Calculations on LaMgGa [Pnma] with DFT (r2SCAN) yield a principal EFG component V_zz at the La site of 10.4 ×10²¹ V/m², an asymmetry parameter of the electric field gradient at La of 0.07, a La quadrupolar coupling magnitude of 51.9 MHz, a highest NQR transition frequency for La of 11.1 MHz, a principal EFG component V_zz at the Mg site of -0.64 ×10²¹ V/m² and an asymmetry parameter of the electric field gradient at Mg of 0.75.
With r²SCAN+rVV10, we obtain for K3Ho3NpS8 [R-3m] a total magnetization excluding 4f moments of 0.00 μB per formula unit.